Computed values

We ran DFT-r2SCAN on the (221) surface of Rh2VIn (Fm-3m) and found that its surface energy is 1.69 J/m2.
We ran DFT-r2SCAN on a (1 0 0)-oriented Nb6Mn6ZnGaSi4 surface (#12) and found that its surface energy is 2.19 J/m2.
When a (1 0 0)-oriented Cu2GeSb2S6 surface (#111) is calculated with r2SCAN+rVV10, the surface energy is 0.36 J/m2.
We ran r2SCAN+rVV10 on a (0 0 1)-oriented CaPb2SnTe4 surface (#123) and found that its surface energy is 0.37 J/m2.
When a (0 0 1)-oriented Ba4TaV3O12 surface (#71) is calculated with DFT-r2SCAN (remark: perhaps lowered by a distortion), the surface energy is 1.12 J/m2.
When the (10-10) surface of FeIr3 (P63/mmc) is calculated with DFT-r2SCAN, the surface energy is 2.47 J/m2.
When a (1 1 3)-oriented OsGaAl surface (#43) is calculated with DFT-r2SCAN (remark: may be polar), the surface energy is 2.05 J/m2.
We ran r2SCAN+rVV10 on a (1 0 -3)-oriented As2TeSeS surface (#11) and found that its surface energy is 0.21 J/m2.
We ran DFT-r2SCAN on a (01-15)-oriented NaMgScTe3 surface (#160) (remark: perhaps lowered by a distortion) and found that its surface energy is 0.38 J/m2.
We ran r2SCAN+rVV10 on a (1 1 0)-oriented BNO4 surface (#14) and found that its surface energy is 0.17 J/m2.
We ran DFT-r2SCAN on a (10-11)-oriented PbGe2O6 surface (#162) and found that its surface energy is 1.13 J/m2.
We ran DFT-r2SCAN on the (100) surface of Cs3AuSn4 (P-4m2) (remark: may be polar) and found that its surface energy is 0.32 J/m2.
We ran DFT-PBEsol on a (21-31)-oriented Nb2Mn3Be surface (#166) (treated as non-magnetic) and found that its surface energy is 3.30 J/m2.
When a (11-20)-oriented Hg3Cd4Te6I2 surface (#156) is calculated with r2SCAN+rVV10, the surface energy is 0.26 J/m2.
When the (112) surface of Pt3Si (I4/mcm) is calculated with DFT-r2SCAN, the surface energy is 1.55 J/m2.
We ran DFT-r2SCAN on a (3 1 1)-oriented rock-salt LiI surface and found that its surface energy is 0.17 J/m2.
We ran DFT-r2SCAN on the (10-10) surface of ZrTiVMn3 (P-3m1) and found that its surface energy is 1.97 J/m2.
When the (210) surface of MoFeSi (Pnma) is calculated with DFT-r2SCAN, the surface energy is 2.10 J/m2.
When a (1 0 0)-oriented GaV4S8 surface (#216) is calculated with DFT-PBEsol, the surface energy is 0.44 J/m2.
We ran DFT-r2SCAN on the (110) surface of YVO4 (P21/c) and found that its surface energy is 0.52 J/m2.
When a (0001)-oriented LiNbN2 surface (#166) is calculated with DFT-r2SCAN, the surface energy is 0.80 J/m2.
When a (0 0 1)-oriented MgScZrN3 surface (#63) is calculated with DFT-r2SCAN, the surface energy is 1.33 J/m2.
We ran DFT-r2SCAN on a (0 1 0)-oriented GeSe2S surface (#9) and found that its surface energy is 0.29 J/m2.
We ran DFT-PBEsol on the (20-25) surface of La2Rh3Ge (R-3m) and found that its surface energy is 1.36 J/m2.
We ran DFT-r2SCAN on the (001) surface of Pt2MoO7 (P-1) (remark: may be polar) and found that its surface energy is 1.82 J/m2.
When a (3 1 0)-oriented K8LiV4Mn3H24 surface (#221) is calculated with r2SCAN+rVV10, the surface energy is 0.69 J/m2.
When a (0 0 1)-oriented BaYCuFeO5 surface (#129) is calculated with r2SCAN+U (remark: may be polar), the surface energy is 1.03 J/m2.
When the (10-2) surface of NdS2 (P21/c) is calculated with r2SCAN+rVV10, the surface energy is 0.87 J/m2.
When the (1 1 0) surface of K4PbO3(O2) (#2) is calculated with DFT-r2SCAN, the surface energy is 0.36 J/m2.
We ran DFT-r2SCAN on a (0 1 0)-oriented NaSi2N3 surface (#36) and found that its surface energy is 1.86 J/m2.
When the (100) surface of BeB9O13(OH)3 (P1) is calculated with DFT-r2SCAN, the surface energy is 0.57 J/m2.
When a (10-17)-oriented Y2Fe3Ru surface (#166) is calculated with DFT-PBEsol, the surface energy is 2.01 J/m2.